At the GGA-PBE level, wurtzite gallium antimonide (-1.5% uniaxial strain along [0001]) shows a lowest zone-centre optic mode frequency (negative when imaginary) of 34.36 1/cm.

At the CHGNet 0.3.0 (machine-learned potential) level, ruthenium (+2% biaxial strain in the (0001) plane) shows a lowest zone-centre optic mode frequency (negative when imaginary) of 104.3 1/cm.

According to GGA-PBEsol, Na$_{4}$Br$_{3}$Cl (Pm$\bar{3}$m, No. 221) (at 1.5 GPa) has a lowest zone-centre optic mode frequency (negative when imaginary) of 52.83 1/cm, a mean clamped-ion dielectric constant of 2.905, a long-wavelength index of refraction (isotropic average) of 1.704 and a n$_{e}$ − n$_{o}$ of 0.000.

According to PET-OMAD-S (machine-learned potential), a freestanding sheet of germanium monosulfide (+2.4% uniaxial strain in its plane, at right angles to a shortest lattice vector, other dimensions held) has a lowest zone-centre optic mode frequency (negative when imaginary) of 90.03 1/cm.

At the SevenNet-0 (machine-learned potential) level, the lead strontium ruthenium oxide PbSrRu$_{2}$O$_{6}$ (Imm2, No. 44) shows a lowest zone-centre optic mode frequency (negative when imaginary) of 56.55 1/cm.

According to rev-vdW-DF2, the yttrium scandium nitride YSc$_{2}$N$_{3}$ (Immm, No. 71) has a lowest zone-centre optic mode frequency (negative when imaginary) of 136.9 1/cm.

According to rev-vdW-DF2, Ge$_{2}$GaSbTe$_{5}$ (R3m, No. 160) has a lowest zone-centre optic mode frequency (negative when imaginary) of 19.28 1/cm.

According to PW91, NiAl2 (I4/mmm) has a lowest zone-centre optic mode frequency (negative when imaginary) of 200.6 1/cm.

According to r²SCAN, Na$_{6}$S$_{5}$O (P31m, No. 157) has a lowest zone-centre optic mode frequency (negative when imaginary) of 64.12 1/cm, a mean clamped-ion dielectric constant of 3.332 and a long-wavelength index of refraction (isotropic average) of 1.825.

At the PET-OMat-S (machine-learned potential) level, the bismuth nickel aluminum oxide Bi$_{2}$NiAlO$_{6}$ (R3, No. 146) shows a lowest zone-centre optic mode frequency (negative when imaginary) of 104.3 1/cm.

At the GGA-PBEsol level, the tungsten molybdenum oxide W$_{3}$MoO$_{12}$ (Pmm2, No. 25) shows a lowest zone-centre optic mode frequency (negative when imaginary) of -215.3 1/cm.

According to rev-vdW-DF2, 1T-titanium diselenide (-1.6% biaxial strain in the (0001) plane) has a lowest zone-centre optic mode frequency (negative when imaginary) of 138.3 1/cm.

At the GGA-PBEsol level, Na$_{4}$CdTl$_{3}$ intermetallic (P$\bar{4}$m2, No. 115) shows a lowest zone-centre optic mode frequency (negative when imaginary) of 30.39 1/cm.

According to WC, a freestanding sheet of nickel dioxide has a lowest zone-centre optic mode frequency (negative when imaginary) of 489.4 1/cm.

At the r²SCAN level, copper nitride (Pm$\bar{3}$m, No. 221) shows a lowest zone-centre optic mode frequency (negative when imaginary) of 94.83 1/cm.

At the GGA-PBE level, the potassium rubidium cadmium oxide KRbCd$_{2}$O$_{3}$ (R$\bar{3}$m, No. 166) shows a lowest zone-centre optic mode frequency (negative when imaginary) of -168.2 1/cm.

According to GGA-PBEsol, the strontium tin titanium oxide Sr$_{2}$SnTiO$_{6}$ (I4/m, No. 87) has a lowest zone-centre optic mode frequency (negative when imaginary) of -37.80 1/cm.

According to PET-OMat-S (machine-learned potential), HgMgSeTe (P4/mmm, No. 123) has a lowest zone-centre optic mode frequency (negative when imaginary) of -41.82 1/cm.

According to MACE-MPA-0 (machine-learned potential), ZrHf2O6 (C222) has a lowest zone-centre optic mode frequency (negative when imaginary) of -35.04 1/cm.

According to GGA-PBEsol, Pb$_{3}$Se$_{2}$Te (P$\bar{3}$m1, No. 164) (+1.5% biaxial strain in the (0001) plane, other dimensions held) has a lowest zone-centre optic mode frequency (negative when imaginary) of 27.12 1/cm.

At the PET-OMAD-S (machine-learned potential) level, PtInAl intermetallic (F$\bar{4}$3m, No. 216) shows a lowest zone-centre optic mode frequency (negative when imaginary) of 163.1 1/cm.

According to SevenNet-0+D3(BJ) (machine-learned potential), hexagonal cadmium selenide (-0.75% biaxial strain in the (0001) plane) has a lowest zone-centre optic mode frequency (negative when imaginary) of 31.50 1/cm.

At the SevenNet-l3i5 (machine-learned potential) level, SrCoOSe (Cmcm, No. 63) shows a lowest zone-centre optic mode frequency (negative when imaginary) of -57.15 1/cm.

According to GGA-PBE, the iron cobalt fluoride FeCoF$_{4}$ (Cmmm, No. 65) (-0.8% uniaxial strain along [010]) has a lowest zone-centre optic mode frequency (negative when imaginary) of 81.60 1/cm.

At the Tersoff (force field) level, SiGe (R3m, No. 160) (+1.6% biaxial strain in the (0001) plane) shows a lowest zone-centre optic mode frequency (negative when imaginary) of 169.7 1/cm.

According to PBE+D3(BJ), indium monotelluride (R3m, No. 160) has a lowest zone-centre optic mode frequency (negative when imaginary) of 32.44 1/cm.

At the GGA-PBEsol level, trirutile lithium hexafluorotitanate (-1.5% biaxial strain in the (001) plane) shows a lowest zone-centre optic mode frequency (negative when imaginary) of 64.10 1/cm.

At the PET-OMAD-S (machine-learned potential) level, In$_{3}$GaN$_{3}$As (Amm2, No. 38) shows a lowest zone-centre optic mode frequency (negative when imaginary) of 62.79 1/cm.

At the GGA-PBEsol level, the niobium tungsten oxide NbWO$_{4}$ (I$\bar{4}$m2, No. 119) shows a lowest zone-centre optic mode frequency (negative when imaginary) of 141.9 1/cm.

According to MACE-MPA-0 (machine-learned potential), the hafnium zirconium tantalum nitride HfZr$_{2}$Ta$_{3}$N$_{6}$ (Pmm2, No. 25) has a lowest zone-centre optic mode frequency (negative when imaginary) of -111.4 1/cm.

At the GGA-PBE level, α-MoSi2 (I4/mmm) shows a lowest zone-centre optic mode frequency (negative when imaginary) of 266.7 1/cm.

According to PET-OMat-S (machine-learned potential), Nb$_{2}$CN (P$\bar{3}$m1, No. 164) (+2% biaxial strain in the (0001) plane, other dimensions held) has a lowest zone-centre optic mode frequency (negative when imaginary) of 149.3 1/cm.